First-principles data

- Cs2SnBr3ClI2 (space group Fmm2, no. 42): HSE (remark: doubtful: it includes the strain energy of another functional's geometry) mixing energy relative to Cs2SnBr4I2 and Cs2SnCl4I2 in the I4/mmm structure 1.095 meV per atom